Rb₂Hg₂PdBr₈ [#12] | r2SCAN+rVV10 | bulk modulus B 17 GPa
Rb₆CuSi₂O₈ [#2] | r2SCAN+U | Vzz(Cu) -3.43 ×10²¹ V/m² | ηQ(Cu) 0.66 | Cu NQCC (absolute value) 18.2 MHz | Cu NQR frequency ν_NQR (highest line) 9.77 MHz | Vzz(Si) 2.71 ×10²¹ V/m² | ηQ(Si) 0.36
LaScNi2Al4 [Amm2] | r²SCAN | Ni 3d electron count per atom (filled states) 8.9 | centroid of the occupied Ni 3d PDOS (EF = 0) -2.22 eV | Al 3p electron count per atom (filled states) 2.3 | centroid of the occupied Al 3p PDOS (EF = 0) -2.95 eV
BaSr₂MnCl₈ [#10] | r2SCAN+U+rVV10 shifted to the HSE06 gap | lowest photon energy with direct absorption coefficient α_dir ≥ 1 μm⁻¹ 6.05 eV | calculated absorption onset energy minus bandgap 0.70 eV | lowest photon energy with direct absorption coefficient α_dir ≥ 10 μm⁻¹ 6.71 eV | linear absorption coefficient (direct transitions, 589 nm) 0.00 per μm | theoretical maximum power conversion efficiency of a 0.5 μm thick solar cell from direct absorption 0.0 %
Hf2ON2 [P21/c] | r²SCAN | splitting of the top two valence bands 0.28 eV
K₃GdSb₂O₆ [#164] | r²SCAN | valence band effective density of states Nv at 300 K 1.6e+19 per cm³ | VB1–VB2 splitting in the spin channel of the VBM 0.70 eV | energy offset to the valence-band maximum of the other spin channel 0.19 eV
AuCr₄Se₈ [#216] | r²SCAN | Au 5d PDOS at EF (states/eV/Au atom) 0.51 | Cr 3d PDOS at EF (states/eV/Cr atom) 0.39 | Se 4p PDOS at EF (states/eV/Se atom) 0.45
Ba₅In₄Te₄S₇ [#44] | r2SCAN+rVV10 | ∂Eg/∂p 27.8 meV/GPa | calculated band-gap deformation potential dE_g/d ln V -1.00 eV | calculated direct-gap volume deformation potential aV -1.00 eV | bulk modulus 36.1 GPa
K₂CdI₂F₂ [#139] | r2SCAN+rVV10 | nearest-neighbour Cd–F distance 2.32 Å | nearest-neighbour Cd–I distance 2.85 Å | nearest-neighbour K–F distance 2.91 Å
VPd₅P [#123] | r²SCAN | DOS(EF) 0.44 per eV per atom
C₁₀H₁₀N₄O [#2] | r2SCAN+rVV10 | electron mass 19° off the [110] direction 14 m0 | electron mass 13° off the [11̄0] direction 26 m0
In3Se [R-3m] | r2SCAN+rVV10 | absorptive part of the interband relative permittivity at 3 eV 13 | absorptive part of the interband relative permittivity at 5 eV 3.8